Simulation summary

formula & system & theory & remark & one third of the trace of the 17O hyperfine tensor A, atom with the most spin, charge state +4 [MHz] \\
\hline
V_O + 2 F near the a-La$_{2}$O$_{3}$/a-HfO$_{2}$ interface & z = 0.5 Å into amorphous HfO$_{2}$, with z = 0 at interface 1 & DFT-HSE06 & one site in one model; its depth differs with its charge; this method missed its lab check & -17.5 \\